Q: What does harmonic transition-state theory on RPBE//rev-vdW-DF2 give for decomposition of adsorbed CHCCC to adsorbed CHC and adsorbed C2 on the Mo(110) surface?
A: The log10(k_f/s⁻¹) at 200 °C is 7.2, the log10(k_f/s⁻¹) at 300 °C is 8.2, the log10(k_f/s⁻¹) at 400 °C is 9.0 and the log10 k_b (s⁻¹ per site, unit coverages) at 300 °C is -0.3.

Q: What does harmonic transition-state theory on rev-vdW-DF2 give for the elementary step cyclo[C(CHCH2)CCCHCH]* + O* -> cyclo[C(CHCH)CCCHCH]* + OH* on the Ru(10-15) surface (remark: this method missed its lab check on barriers)?
A: The log10 of the forward rate coefficient in s⁻¹ per surface site at 200 °C, for unit coverages of the reactants is -0.1, the log10 of the forward rate coefficient in s⁻¹ per surface site at 300 °C, for unit coverages of the reactants is 2.1, the log10 of the forward rate coefficient in s⁻¹ per surface site at 400 °C, for unit coverages of the reactants is 3.6 and the log10 k_b (s⁻¹ per site, unit coverages) at 300 °C is 3.4.